Simulation summary

Q: What does r²SCAN give for FeCa₂O₃Br [P4/nmm] (remark: not the ground state)?
A: The calculated VBM–CBM gap is 0.00 eV.

Task: estimate the HSE03 result for O'3-NaNiO2 [C2/m].
Answer: calculated VBM–CBM gap 1.58 eV